Calculated properties

Calculations on TcFeO₃ [Pna2₁] with hybrid DFT (HSE06) yield a max. atomic moment of 3.37 μ_B and a magnetization of 0.00 T. With r²SCAN+U, we obtain for FeMnF₅ [P4/n] a max. atomic moment of 4.08 μ_B, a magnetization of 0.00 T and a FM stabilisation energy against the most favourable competing order of -101.8 meV per magnetic atom. When FeVO3 (phase not stated) is measured, the saturation moment per atom is 0.03 μB (4.2 K, at 11 kG, weak net moment, vibrating coil magnetometer). With DFT (r2SCAN), we obtain for FeVO3 [R-3] a max. atomic moment of 3.69 μ_B, a magnetization of 0.70 T, an absolute value of the spin polarization at EF of 100 % and a FM stabilisation energy against the most favourable competing order of -221 meV per magnetic atom. With r²SCAN+U, we obtain for Tl3CrO4 [P21] (remark: the magnetic order is undecided) a max. atomic moment of 0.78 μ_B, a magnetization of 0.07 T and a FM stabilisation energy against the most favourable competing order of 1 meV per magnetic atom.